First-principles data

| Compound | Symmetry | Theory | Result |
|---|---|---|---|
| Zr4IrSi4 | C2/m, No. 12 | r2SCAN | crystal density 7.14 g/cm³; energy relative to competing phases 31 meV per atom; cohesive energy 6.42 eV atom⁻¹; density of states at the Fermi level 0.51 per eV per atom |
| MnZr3N5 | P1 | r2SCAN | crystal density 5.77 g/cm³; energy relative to competing phases 84 meV per atom; cohesive energy 6.37 eV atom⁻¹ |